Computed values

Within DFT (r2SCAN), Gd2Cu2O2TeSe [P4mm] is found to have a number of electrons in occupied 2p states per O atom of 4.8, a mean energy of the filled oxygen 2p states measured from the valence band edge of -4.38 eV, a number of electrons in occupied 5s states per Te atom of 1.7, a mean energy of the filled tellurium 5s states measured from the valence band edge of -11.76 eV, a number of electrons in occupied 5p states per Te atom of 4.8 and a mean energy of the filled tellurium 5p states measured from the valence band edge of -3.21 eV.
Within r2SCAN+rVV10, C₈H₁₂Cl₂CuN₆ [P2₁/c, no. 14] is found to have a number of electrons in occupied 1s states per H atom of 0.7, a mean energy of the filled hydrogen 1s states measured from the valence band edge of -5.90 eV, a number of electrons in occupied 3p states per Cl atom of 5.6 and a mean energy of the filled chlorine 3p states measured from the valence band edge of -1.56 eV.
GaRbH₂ [Pnma, no. 62] was studied in DFT (r2SCAN), where its number of electrons in occupied 4p states per Rb atom equals 6.0, its mean energy of the filled rubidium 4p states measured from the valence band edge equals -12.28 eV, its number of electrons in occupied 4s states per Ga atom equals 1.0, its mean energy of the filled gallium 4s states measured from the valence band edge equals -7.05 eV, its number of electrons in occupied 4p states per Ga atom equals 2.4 and its mean energy of the filled gallium 4p states measured from the valence band edge equals -2.86 eV.
Within DFT (r2SCAN), NpMg₅N₅ [C2/m, no. 12] is found to have a number of electrons in occupied 6d states per Np atom of 2.1, a mean energy of the filled neptunium 6d states measured from the valence band edge of -4.95 eV, a number of electrons in occupied 5f states per Np atom of 3.8, a mean energy of the filled neptunium 5f states measured from the valence band edge of -2.37 eV, a number of electrons in occupied 2p states per N atom of 4.4 and a mean energy of the filled nitrogen 2p states measured from the valence band edge of -3.50 eV.
Within DFT (r2SCAN), AlCo₃La₃ [Cmcm, no. 63] is found to have a number of electrons in occupied 3p states per Al atom of 2.3 and an Al 3p-band center vs. E_F (occupied states) of -2.24 eV.
BaSnB12 [Fm-3m] was studied in DFT (r2SCAN), where its number of electrons in occupied 5p states per Ba atom equals 5.9, its mean energy of the filled barium 5p states measured from the valence band edge equals -12.31 eV, its number of electrons in occupied 5s states per Sn atom equals 1.9, its mean energy of the filled tin 5s states measured from the valence band edge equals -5.07 eV, its number of electrons in occupied 5p states per Sn atom equals 1.0 and its mean energy of the filled tin 5p states measured from the valence band edge equals -5.00 eV.
Within DFT (r2SCAN), Fe₂ScCaSi₂C [Cm, no. 8] is found to have a number of electrons in occupied 3d states per Sc atom of 1.8, a Sc 3d-band center vs. E_F (occupied states) of -2.32 eV, a number of electrons in occupied 3d states per Fe atom of 7.0, a Fe 3d-band center vs. E_F (occupied states) of -2.31 eV, a number of electrons in occupied 3p states per Si atom of 3.2 and a Si 3p-band center vs. E_F (occupied states) of -3.18 eV.
AlIn₂Ir₂NiTi₃ [Amm2, no. 38] was studied in DFT (r2SCAN), where its number of electrons in occupied 3d states per Ti atom equals 2.8, its Ti 3d-band center vs. E_F (occupied states) equals -2.28 eV, its number of electrons in occupied 3d states per Ni atom equals 8.9, its Ni 3d-band center vs. E_F (occupied states) equals -2.21 eV, its number of electrons in occupied 5d states per Ir atom equals 8.0 and its Ir 5d-band center vs. E_F (occupied states) equals -3.38 eV.
Within r2SCAN+U, Tl4NpO5 [I4/m] is found to have a number of electrons in occupied 6s states per Tl atom of 1.7, a mean energy of the filled thallium 6s states measured from the valence band edge of -3.79 eV, a number of electrons in occupied 6p states per Tl atom of 0.7, a mean energy of the filled thallium 6p states measured from the valence band edge of -3.26 eV, a number of electrons in occupied 6d states per Np atom of 1.7 and a mean energy of the filled neptunium 6d states measured from the valence band edge of -4.13 eV.
Within DFT (r2SCAN), BaPdZnGa2 [I-4m2] is found to have a number of electrons in occupied 4s states per Ga atom of 1.5, a Ga 4s-band center vs. E_F (occupied states) of -6.23 eV, a number of electrons in occupied 4p states per Ga atom of 2.6 and a Ga 4p-band center vs. E_F (occupied states) of -2.41 eV.
Within DFT (r2SCAN), ZnPdLa₄ [F-43m, no. 216] is found to have a number of electrons in occupied 3d states per Zn atom of 10 and a Zn 3d-band center vs. E_F (occupied states) of -6.94 eV.
Within DFT (r2SCAN), La12ZrIn3 [P4/mmm] is found to have a number of electrons in occupied 5d states per La atom of 2.3, a La 5d-band center vs. E_F (occupied states) of -1.02 eV, a number of electrons in occupied 4f states per La atom of 0.1, a La 4f-band center vs. E_F (occupied states) of -0.69 eV, a number of electrons in occupied 4d states per Zr atom of 2.8 and a Zr 4d-band center vs. E_F (occupied states) of -0.82 eV.
Ba4TiAs4 [P42/nmc] was studied in r2SCAN+rVV10, where its number of electrons in occupied 4p states per As atom equals 4.6 and its mean energy of the filled arsenic 4p states measured from the valence band edge equals -1.36 eV.
Within DFT (r2SCAN), Ag₆YO₈Cl [Fm-3m, no. 225] is found to have a number of electrons in occupied 4d states per Ag atom of 9.3, an Ag 4d-band center vs. E_F (occupied states) of -4.16 eV, a number of electrons in occupied 4d states per Y atom of 1.1, an Y 4d-band center vs. E_F (occupied states) of -4.32 eV, a number of electrons in occupied 3p states per Cl atom of 5.7 and a Cl 3p-band center vs. E_F (occupied states) of -1.77 eV.
Within DFT (r2SCAN), Sr2O(CN2) [R-3m] is found to have a number of electrons in occupied 2p states per C atom of 1.9, a mean energy of the filled carbon 2p states measured from the valence band edge of -4.33 eV, a number of electrons in occupied 2p states per O atom of 5.4, a mean energy of the filled oxygen 2p states measured from the valence band edge of -1.11 eV, a number of electrons in occupied 2p states per N atom of 4.1 and a mean energy of the filled nitrogen 2p states measured from the valence band edge of -2.66 eV.
Within r2SCAN+rVV10, La3Rh3Bi4 [I-43d] is found to have a number of electrons in occupied 6s states per Bi atom of 1.6, a Bi 6s-band center vs. E_F (occupied states) of -10.97 eV, a number of electrons in occupied 6p states per Bi atom of 3.3 and a Bi 6p-band center vs. E_F (occupied states) of -2.70 eV.
PbHCl₃ [P-1, no. 2] was studied in r2SCAN+rVV10, where its number of electrons in occupied 6s states per Pb atom equals 2.0, its mean energy of the filled lead 6s states measured from the valence band edge equals -5.84 eV, its number of electrons in occupied 6p states per Pb atom equals 1.3, its number of electrons in occupied 1s states per H atom equals 0.5, its mean energy of the filled hydrogen 1s states measured from the valence band edge equals -5.48 eV and its number of electrons in occupied 3p states per Cl atom equals 5.4.
AlAuAg₂F₆ [C2/m, no. 12] was studied in DFT (r2SCAN), where its number of electrons in occupied 2p states per F atom equals 5.7 and its mean energy of the filled fluorine 2p states measured from the valence band edge equals -4.43 eV.
Within r2SCAN+U, Cu₂GdLa₃O₈ [P4mm, no. 99] is found to have a number of electrons in occupied 4f states per Gd atom of 7.1, a mean energy of the filled gadolinium 4f states measured from the valence band edge of -2.30 eV, a number of electrons in occupied 3d states per Cu atom of 9.3, a mean energy of the filled copper 3d states measured from the valence band edge of -3.87 eV, a number of electrons in occupied 2p states per O atom of 4.8 and a mean energy of the filled oxygen 2p states measured from the valence band edge of -1.73 eV.
Y2Pt3Si5 [Ibam] was studied in DFT (r2SCAN), where its number of electrons in occupied 4d states per Y atom equals 2.2, its Y 4d-band center vs. E_F (occupied states) equals -3.32 eV, its number of electrons in occupied 5d states per Pt atom equals 8.9, its Pt 5d-band center vs. E_F (occupied states) equals -5.09 eV, its number of electrons in occupied 3p states per Si atom equals 2.9 and its Si 3p-band center vs. E_F (occupied states) equals -4.68 eV.
CrLaF₇ [P2₁/c, no. 14] was studied in r2SCAN+U, where its number of electrons in occupied 2p states per F atom equals 5.5 and its mean energy of the filled fluorine 2p states measured from the valence band edge equals -2.77 eV.
Within DFT (r2SCAN), AlZn₁₂Ag₆ [R-3, no. 148] is found to have a number of electrons in occupied 4d states per Ag atom of 9.8, an Ag 4d-band center vs. E_F (occupied states) of -5.75 eV, a number of electrons in occupied 3d states per Zn atom of 10, a Zn 3d-band center vs. E_F (occupied states) of -7.97 eV, a number of electrons in occupied 3p states per Al atom of 3.4 and an Al 3p-band center vs. E_F (occupied states) of -4.28 eV.
InSnSb [R3m] was studied in r2SCAN+rVV10, where its number of electrons in occupied 5s states per In atom equals 1.4, its In 5s-band center vs. E_F (occupied states) equals -4.86 eV, its number of electrons in occupied 5p states per In atom equals 1.6, its number of electrons in occupied 5s states per Sn atom equals 1.5, its Sn 5s-band center vs. E_F (occupied states) equals -7.02 eV and its number of electrons in occupied 5p states per Sn atom equals 2.4.
CaPuO2I [P21/m] was studied in r2SCAN+U, where its number of electrons in occupied 6d states per Pu atom equals 1.4, its mean energy of the filled plutonium 6d states measured from the valence band edge equals -4.16 eV, its number of electrons in occupied 5f states per Pu atom equals 5.2, its mean energy of the filled plutonium 5f states measured from the valence band edge equals -0.76 eV, its number of electrons in occupied 2p states per O atom equals 5.0 and its mean energy of the filled oxygen 2p states measured from the valence band edge equals -3.63 eV.
K₂Ni(CO₃)₂·4H₂O [P2₁/c, no. 14] was studied in r2SCAN+U+rVV10, where its number of electrons in occupied 3p states per K atom equals 6.0, its mean energy of the filled potassium 3p states measured from the valence band edge equals -11.74 eV, its number of electrons in occupied 3d states per Ni atom equals 8.2, its mean energy of the filled nickel 3d states measured from the valence band edge equals -2.35 eV, its number of electrons in occupied 1s states per H atom equals 0.4 and its mean energy of the filled hydrogen 1s states measured from the valence band edge equals -7.59 eV.
Ru₅Ti₂B₄ [Pbam, no. 55] was studied in DFT (r2SCAN), where its number of electrons in occupied 3d states per Ti atom equals 2.7, its Ti 3d-band center vs. E_F (occupied states) equals -2.81 eV, its number of electrons in occupied 4d states per Ru atom equals 7.2, its Ru 4d-band center vs. E_F (occupied states) equals -3.80 eV, its number of electrons in occupied 2p states per B atom equals 2.4 and its B 2p-band center vs. E_F (occupied states) equals -5.17 eV.
Within DFT (r2SCAN), NiPa₂Si₃ [Pmm2, no. 25] is found to have a number of electrons in occupied 3p states per Si atom of 2.6 and a Si 3p-band center vs. E_F (occupied states) of -3.70 eV.
AlNS2Cl6 [P21/m] was studied in r2SCAN+rVV10, where its number of electrons in occupied 3p states per Al atom equals 0.8, its mean energy of the filled aluminum 3p states measured from the valence band edge equals -2.31 eV, its number of electrons in occupied 2p states per N atom equals 3.2, its mean energy of the filled nitrogen 2p states measured from the valence band edge equals -4.43 eV, its number of electrons in occupied 3p states per S atom equals 3.0 and its mean energy of the filled sulfur 3p states measured from the valence band edge equals -4.24 eV.
Within DFT (r2SCAN), RuNb₃ [Cmcm, no. 63] is found to have a number of electrons in occupied 4d states per Nb atom of 4.2, a Nb 4d-band center vs. E_F (occupied states) of -2.26 eV, a number of electrons in occupied 4d states per Ru atom of 7.2 and a Ru 4d-band center vs. E_F (occupied states) of -2.95 eV.
BaNi2Si [Pmmn] was studied in DFT (r2SCAN), where its number of electrons in occupied 5p states per Ba atom equals 6.0, its Ba 5p-band center vs. E_F (occupied states) equals -14.04 eV, its number of electrons in occupied 3d states per Ni atom equals 9.0, its Ni 3d-band center vs. E_F (occupied states) equals -2.04 eV, its number of electrons in occupied 3p states per Si atom equals 3.5 and its Si 3p-band center vs. E_F (occupied states) equals -3.42 eV.
Within r2SCAN+U+rVV10, MnCdRbCl₅ [C2/c, no. 15] is found to have a number of electrons in occupied 4p states per Rb atom of 6.0, a mean energy of the filled rubidium 4p states measured from the valence band edge of -8.72 eV, a number of electrons in occupied 4d states per Cd atom of 10, a mean energy of the filled cadmium 4d states measured from the valence band edge of -6.84 eV, a number of electrons in occupied 3d states per Mn atom of 5.2 and a mean energy of the filled manganese 3d states measured from the valence band edge of -2.35 eV.
Within DFT (r2SCAN), CuPdSrSi₂ [I-4m2, no. 119] is found to have a number of electrons in occupied 4d states per Pd atom of 9.3, a Pd 4d-band center vs. E_F (occupied states) of -3.72 eV, a number of electrons in occupied 3d states per Cu atom of 9.7, a Cu 3d-band center vs. E_F (occupied states) of -3.32 eV, a number of electrons in occupied 3p states per Si atom of 3.3 and a Si 3p-band center vs. E_F (occupied states) of -2.96 eV.